First-principles data

Ba2CaMoO6(001) surface (I4/m, #87), against: GaAs by band alignment (HSE06, as a correction to r²SCAN+rVV10) (remark: from the mean of two faces 1.1 eV apart; about 1.1 eV less on a face of like energy) => E_CBM − E_CBM(GaAs) for the most stable facet in HSE06 1.56 eV